Computed values

Calculations on one impact of a neutral 25 eV F atom on bare monoclinic HfO2(-111) slab (incident along the normal, aimed at a point 0.1 Å from the highest Hf atom, on a line that passes 1.69 Å from O at the top and 0.10 Å from Hf 0.9 Å below the top, slab at 0 K) with r2SCAN molecular dynamics (remark: the pseudopotentials make the closest collision's repulsion too high; the total energy wasn't well conserved; one trajectory, not a mean) yield a greatest recoil energy of any of the slab's O atoms of 0.91 eV and a greatest recoil energy of any of the slab's Hf atoms of 8.09 eV.
Calculations on the first-order saddle point on the gas-phase protolysis pathway from SiH2Br2 + H2 to SiH3Br + HBr (singlet path) with ωB97X-D3(BJ) yield a Si-Br distance (breaking bond) of 2.60 Å, a Si-Br Mayer bond order (breaking bond) of 0.64, a H-H distance (breaking bond) of 0.90 Å, a H-H Mayer bond order (breaking bond) of 0.46, a Si-H distance (forming bond) of 1.68 Å and a Si-H Mayer bond order (forming bond) of 0.42.
With harmonic transition-state theory on rev-vdW-DF2, we obtain for cyclo[CH(O)CHCHCHCHCH]* → C6H6* + O* on W(110) (remark: this method missed its lab check on barriers) a log10 of the forward rate constant in s⁻¹ (200 °C) of 11.4, a log10 of the forward rate constant in s⁻¹ (300 °C) of 11.8, a log10 of the forward rate constant in s⁻¹ (400 °C) of 12.0 and a log10 of the backward rate constant in s⁻¹ (300 °C, per site at unit coverages) of -5.4.
Calculations on gaseous BBrI (name: bromoiodoboron) with G0W0@ωB97X-D3(BJ)//ωB97X-D3(BJ) (remark: not checked against measurements) yield a binding energy of occupied level 7 (counted from the highest, with levels of like energy grouped) of 12.5 eV, a binding energy of occupied level 8 (counted from the highest, with levels of like energy grouped) of 13.0 eV, a binding energy of occupied level 9 (counted from the highest, with levels of like energy grouped) of 13.3 eV, a binding energy of occupied level 10 (counted from the highest, with levels of like energy grouped) of 15.7 eV, a binding energy of occupied level 11 (counted from the highest, with levels of like energy grouped) of 16.3 eV and a binding energy of occupied level 12 (counted from the highest, with levels of like energy grouped) of 22.0 eV.
With DD-r2SCAN, we obtain for a complex of a Ta-on-Hf substitution and H at an interstitial site in ordered Hf0.5Zr0.5O2 (Pc) (net spin 0 μB at charge -2 and 1 μB at charge -3) (remark: such barriers missed their lab check, and real ones can be far lower) a Marcus capture barrier (electron capture at charge -2) of 0.00 eV.
Calculations on two WSSe layers sliding from AbA BcB to AbA CaC stacking, the top one Se-W-S and the bottom one S-W-Se from below (at -4% biaxial strain, sites lettered from the bottom, anions in capitals) with optB86b-vdW (remark: not checked against measurements; sensitive to the choice of valence shells) yield an interlayer binding energy of 25.53 meV/Å², a sliding barrier of 11.48 meV per unit cell, a sliding barrier per area of 1.377 meV/Å² and a peak interlayer shear stress of 387 MPa.
Calculations on SiI4(ads) on HfSi(210) (Si-term., b < c < a) with optB88-vdW//rev-vdW-DF2 (remark: the same calculation in rev-vdW-DF2 missed its lab check; an adsorbate has partly split; a pose with a barely broken bond is lower; some starts fell apart, so it may be short-lived) yield an adsorption energy (negative if bound) of -3.50 eV and a formation energy (against HI(g), SiH4(g) and H2(g)) of -6.23 eV.
Calculations on an O atom (bonded to 1 Ga and 3 Zn; 2.46 Å from the defect) at an O vacancy (charge +2; the missing O was bonded to 1 Ga and 2 Zn; nearest metals Zn at 1.8 Å, Ga at 1.9 Å, Zn at 2.2 Å, Ga at 3.1 Å and Zn at 3.4 Å) in amorphous gallium zinc oxide with an atomic Ga:Zn ratio of 1:2 with LAK on r2SCAN geometries (remark: such values missed their lab check; a learned potential made the glass; includes a lasting rearrangement of the glass; the sign means little, as η is near 1) yield a quadrupole coupling C_Q of ¹⁷O of 1.69 MHz.
Calculations on hydrogen interstitial defect in a-In-Mg-O, In/Mg = 5/1 (145-atom sample no. 2, Fermi level at the conduction band minimum, against ½H2) with HISS (remark: a learned potential made the glass; not checked against measurements) yield a formation energy at the most stable site (charge +1) of -1.19 eV and a formation energy at the most stable site (charge -1, counting only the hydride at -1) of 0.57 eV.
Calculations on wurtzite-type GaN with beryllium substituted on 25% and germanium on 25% of the cation sites (stress-free, one quasi-random Ga24Be12Ge12N48 cell, uniform polarization reversal through the layered hexagonal structure) with DFT-LDA (remark: not checked against measurements) yield a switching barrier of 455.1 meV per formula unit, an energy of the reversed state relative to the start, with the dopants left in place of 8.4 meV per formula unit and a spontaneous polarization (half the charge switched along c) of 145.5 μC/cm².
Calculations on an Ag-on-Si substitution in β-Si3N4 (P63/m) (charge 0, spin 3/2, about Cs symmetry, nucleus: Si with 4 N at 1.67 to 1.75 Å, 3.61 Å from the atom with the most spin, mean of 2 alike) with PBEsol on HSE06 geometries (remark: the isotropic part lacks core polarization) yield an isotropic ²⁹Si hyperfine coupling a of 2.02 MHz and an axial ²⁹Si hyperfine coupling b (A∥ = a + 2b) of 0.23 MHz.
With LAK on r2SCAN geometries, we obtain for an O atom (bonded to 2 In, 1 Ga and 1 Zn; 2.92 Å from the defect) at interstitial H (charge -1; as H on metal; nearest metals Ga at 1.6 Å, In at 2.8 Å, In at 3.1 Å, In at 3.3 Å and Ga at 3.3 Å) in a-InGaZnO (In:Ga:Zn = 4:1:1) (remark: such values missed their lab check; a learned potential made the glass; usually not the lowest form at this charge) a quadrupole coupling C_Q of ¹⁷O of 3.13 MHz.
With PBEsol on HSE06 geometries, we obtain for a complex of a Mo-on-In substitution and an O self-interstitial in bixbyite In2O3 (Ia-3) (charge 0, spin 1/2, on the In site with 6 O at a mean 2.19 Å, about C1 symmetry, nucleus: In with 6 O at 2.13 to 2.24 Å, 3.42 Å from the atom with the most spin) (remark: the isotropic part lacks core polarization) an isotropic ¹¹⁵In hyperfine coupling a of 236 MHz and an axial ¹¹⁵In hyperfine coupling b (A∥ = a + 2b) of 2.59 MHz.
With rev-vdW-DF2, we obtain for RuCl4(ads) → RuCl3(ads) + Cl(ads) on Al-terminated RuAl(100), C2H5-precovered at 4.7 nm⁻² (1.07 nm² cell) (remark: this method missed its lab check on clean surfaces' barriers; the barrier may be too high, as the path starts above the reactants' lowest state; the layer rearranges into a higher form than its reference, and a lower one may exist) an energy of the transition state relative to the gas-phase reactant of -3.73 eV and an energy of the transition state less that on the clean surface, both relative to the gas of 2.58 eV.
With DD-r2SCAN, we obtain for a Nb-on-Ga substitution in GaP (net spin 2 μB at charge 0 and 1 μB at charge -1) (remark: the spin is unsure; such barriers missed their lab check, and real ones can be far lower) a Marcus capture barrier (electron capture at charge 0) of 0.01 eV.
With r2SCAN+rVV10, we obtain for initially bare α-Al2O3(1-102), after replacing 6.6 O per nm² by 2 F each (1.22 nm² cell) (remark: a rebuilt layer, which a real surface needn't reach) a mean Bader charge before the modification (surface Al bonded to 2 F of the added atoms) of 2.58 e, a mean Bader charge after the modification (surface Al bonded to 2 F of the added atoms) of 2.61 e, a mean length of the intact back bonds to O before the modification (surface Al bonded to 2 F of the added atoms) of 1.898 Å and a mean length of the intact back bonds to O after the modification (surface Al bonded to 2 F of the added atoms) of 1.917 Å.